DFT results

compound; symmetry; theory; calculated bandgap [eV]
La2MgO4; Pbam; DFT-r2SCAN; 2.78
Ba2Sr2AsPH2; P21; r2SCAN+rVV10; 1.54
Ti2TeO6; C2; DD-r2SCANH with spin-orbit coupling; 2.95
BeAlAsTe; R3m; DFT-r2SCAN; 2.04
GaSbO4; Cmmm; DFT-HSE06; 2.99
Pb(CN)I; P3m1; DFT-HSE06; 3.43
SrSnV2WO11; Pc; DFT-r2SCAN; 3.34
Cs5SnP3; P21/c; DD-r2SCANH with spin-orbit coupling; 1.94